crystal; space group; case; theory; lowest optical phonon at the zone centre (negative if imaginary) [cm⁻¹]
Mg2TiO4; Imma; -; HSE06; 173.1
AsNb2P3Ta2; Pmm2, orthorhombic; -; r2SCAN; 79.11
As3CuTi2; P-4m2, tetragonal; -; PET-OMat-S (machine-learned potential); 77.40
tungstia (WO3); P4/nmm, tetragonal; +1.5% shear strain between [001] and [110]; HSE06; -188.0